Computed values

Within r2SCAN shifted to the HSE06 gap, U3ThCs2O12 (space group R-3m) is found to have a direct-transition absorption onset at α = 1 × 10⁴ cm⁻¹ of 4.20 eV, a calculated E_onset − Eg of 0.36 eV, a direct-transition absorption onset at α = 10 × 10⁴ cm⁻¹ of 4.38 eV, a direct absorption coefficient at 589 nm of 0.00 per μm and an ideal solar cell efficiency η (thickness L = 0.5 μm, direct absorption) of 0.0 %.

CsI2Br (space group Pnma) was studied in r2SCAN+rVV10 shifted to the HSE06 gap, where its direct-transition absorption onset at α = 1 × 10⁴ cm⁻¹ equals 2.87 eV, its calculated E_onset − Eg equals 0.05 eV, its direct-transition absorption onset at α = 10 × 10⁴ cm⁻¹ equals 2.92 eV, its direct absorption coefficient at 589 nm equals 0.00 per μm and its ideal solar cell efficiency η (thickness L = 0.5 μm, direct absorption) equals 6.0 %.